Computed values

We ran r²SCAN+rVV10 with HSE06 band edges on P42/mnm CrO2(101) on P63mc BeO(10-10) (remark: this method failed a lab check: a barrier's change between two metals on one substrate) and found that its Φ$_{Bn}$ is 7.79 eV and its Φ$_{Bp}$ is 1.81 eV. We ran r²SCAN+rVV10 with HSE06 band edges on the La (111)–SrO (110) interface and found that its Φ$_{Bn}$ is 0.65 eV. When hexagonal Ti$_2$AlC (0001)/tetragonal AgLaOS (001) is calculated with r²SCAN+rVV10, the minimum atom–atom distance between film and substrate is 2.40 Å and the interfacial dipole is 2.39 eV. We ran r²SCAN+rVV10 on the ZrC (100)–monolayer WSe$_2$ interface and found that its unrelaxed work of adhesion is 0.521 J m-2, its interface distance d is 3.164 Å, its work function Φ of the contact is 4.098 eV and its change in E$_{vac}$ after adding the 2D layer is -0.032 eV. When hexagonal Ti (0001)/cubic HfW$_2$ (111) is calculated with r²SCAN+rVV10, the W$_{sep}$ is 5.77 J m-2, the minimum atom–atom distance between film and substrate is 2.59 Å and the contact potential across the interface is -0.49 eV. When Cd$_3$Si in contact with a-HfO$_2$ is calculated with DFT-r2SCAN (remark: a learned potential made the glass; this method failed a lab check: effective work function on HfO₂), the effective work function of the metal on the dielectric is 3.867 eV. When the Re (10$\bar{1}$0)–monolayer GaTe interface is calculated with r²SCAN+rVV10 with HSE06 band edges (remark: the sheet didn't stay whole; this method failed a lab check: a barrier's change between two contacts, against spectra), the Φ$_{Bn}$ is 0.906 eV and the Φ$_{Bp}$ is 1.216 eV. When a film of NiSb on ZnO (000$\bar{1}$) is calculated with r²SCAN with HSE06 band edges (remark: this method failed its lab check), the Φ$_{Bn}$ is 0.38 eV and the Φ$_{Bp}$ is 2.12 eV. We ran r²SCAN+rVV10 with HSE06 band edges on P63/mmc AuSn(10-11) on Fm-3m GeTe(100) (remark: this method failed a lab check: a barrier's change between two metals on one substrate) and found that its Φ$_{Bn}$ is 0.35 eV and its Φ$_{Bp}$ is -0.07 eV. We ran dielectric-dependent PBE0 on a film of a-Lu$_{0.8}$Nb$_{0.2}$O$_{1.7}$ on Ge (remark: a learned potential made the glass; this method failed its lab check) and found that its computed E$_g$ of the dielectric is 5.447 eV. When rhombohedral Bi (01$\bar{1}$2)/zircon-type ZrSiO$_4$ (110) is calculated with r²SCAN+rVV10, the minimum atom–atom distance between film and substrate is 3.02 Å and the interfacial dipole is -0.18 eV. We ran HSE06 with spin–orbit coupling on the In$_{0.5}$Al$_{0.125}$Ga$_{0.375}$As$_{0.8125}$P$_{0.1875}$/Hg$_{0.1875}$Zn$_{0.4375}$Cd$_{0.375}$S$_{0.4375}$Se$_{0.375}$Te$_{0.1875}$ heterojunction grown on InP(110) and found that its valence band discontinuity ΔE$_v$ (positive if higher in In$_{0.5}$Al$_{0.125}$Ga$_{0.375}$As$_{0.8125}$P$_{0.1875}$) is 0.495 eV, its computed E$_g$(In$_{0.5}$Al$_{0.125}$Ga$_{0.375}$As$_{0.8125}$P$_{0.1875}$) is 0.916 eV and its computed E$_g$(Hg$_{0.1875}$Zn$_{0.4375}$Cd$_{0.375}$S$_{0.4375}$Se$_{0.375}$Te$_{0.1875}$) is 1.367 eV. We ran r²SCAN+rVV10 on monoclinic Pd$_7$Se$_2$ (001)/perovskite CaSnO$_3$ (010) and found that its minimum atom–atom distance between film and substrate is 2.14 Å and its interfacial dipole is -0.37 eV. We ran DFT-r2SCAN on HfW2 on Ge(111) and found that its interfacial energy per unit area (γ$_{int}$) is 0.48 J m-2. When rhombohedral LaAlO$_3$ (01$\bar{1}$2)/fcc Ni (100) is calculated with r²SCAN+rVV10 (remark: this method missed its lab check), the static relative permittivity of the film normal to the interface is 26.2. We ran DFT-r2SCAN on largely disordered Ir3Tl on amorphous HfSiO4 (remark: a learned potential made the glass) and found that its vacuum WF of the gate electrode with the dielectric removed is 4.289 eV and its unrelaxed W$_{sep}$ is 0.564 J m-2. When the Pd (111)–MoO$_2$ (100) interface is calculated with r²SCAN+rVV10, the W$_{sep}$ is 1.69 J m-2, the adhesion work (no more than twice the surface energy of the metal) is 1.69 J m-2, the contact angle θ is 96 ° and the interface spacing is 1.96 Å. When Fm-3m RbBr(110) on F-43m SiGe(110) is calculated with r²SCAN+rVV10, the W$_{sep}$ is 0.27 J m-2, the minimum atom–atom distance between film and substrate is 2.40 Å and the interfacial dipole is -2.22 eV. When hexagonal AlB$_2$ (10$\bar{1}$2)/rock-salt HoS (100) is calculated with r²SCAN+rVV10, the W$_{sep}$ is 2.08 J m-2, the minimum atom–atom distance between film and substrate is 2.53 Å and the contact potential across the interface is 2.63 eV. We ran r²SCAN with hybrid band edges on a film of a-Zr$_{0.9}$Ga$_{0.1}$O$_{1.95}$ on 4H-SiC (remark: a learned potential made the glass; this method failed a lab check: barrier for electrons) and found that its conduction band discontinuity ΔE$_c$ (positive if higher in Zr$_{0.9}$Ga$_{0.1}$O$_{1.95}$) is 0.388 eV. We ran DFT-HSE06 on H_i at the C54-TiSi$_2$(010)/Si(001) interface (at a coverage of 1.35 × 10¹⁴ atoms cm⁻²) (remark: the contact is strongly strained; an idealized interface; the same calculation in r2SCAN failed its lab check) and found that its E$_{rel}$ of an interstitial in bulk Si vs. the main interface site is 1.80 eV, its ΔE (interface interstitial minus main interface site) is 0.00 eV and its energy of the impurity on an interstitial site within the C54-phase TiSi$_2$ interior, measured from the main interface site is 0.37 eV. When P-31m CaSb2O6(10-12) on Fd-3m C(100) is calculated with r²SCAN+rVV10 with HSE06 band edges, the valence band discontinuity ΔE$_v$ (positive if higher in CaSb$_2$O$_6$) is -1.89 eV and the conduction band discontinuity ΔE$_c$ (positive if higher in CaSb$_2$O$_6$) is -2.39 eV. When trigonal GeO$_2$ (10$\bar{1}$0)/monolayer WS$_2$ is calculated with r²SCAN+rVV10 (remark: an idealized interface; this method failed its lab check), the inverse interface capacitance 1/C$_i$ (ions relaxed) is 8.2 m²/F and the additional equivalent oxide thickness (EOT) including ionic relaxation is 2.8 Å. We ran r²SCAN with HSE06 band edges on crystalline MoTaC$_2$ in contact with a-Al$_2$O$_3$, with 7 O/nm² at the interface (remark: a learned potential made the glass; doubtful) and found that its Φ$_{Bp}$ is 3.419 eV.